Computed values

Compound; Symmetry; Method; Result
AuFe2As; P4/mmm; r²SCAN+rVV10; "largest atomic magnetic moment 3.04 μ_B; saturation magnetic polarisation Js 0.00 T; abs((N_↑ − N_↓)/(N_↑ + N_↓)) at EF 0.00 %; E(lowest non-FM order) − E(FM) -15 meV per magnetic atom"
PdAs2S4; P2_1/c; r²SCAN+rVV10; magnetization M 0.00 μB/atom